Ti6ZnSn (P4/mmm), -1.5% biaxial strain in the (001) plane
functional: PET-MAD-S 1.6 (machine-learned potential)
average volume per atom: 17.0 Å³/atom